| Compound | Symmetry | Case | Theory | Result |
|---|---|---|---|---|
| sinoite (Si<sub>2</sub>N<sub>2</sub>O) | - | Al<sub>Si</sub>, 1-in-12 replacement | r²SCAN | lattice constant a 8.960 Å; lattice constant b 5.529 Å; lattice constant c 4.896 Å; mean distance from the doped site to its 4 nearest neighbours 1.807 Å; change in volume per atom 2.141 % |
| SiO2 | Pna21 | - | PBEsol | lattice constant a 5.105 Å; lattice constant b 7.068 Å; lattice constant c 5.059 Å |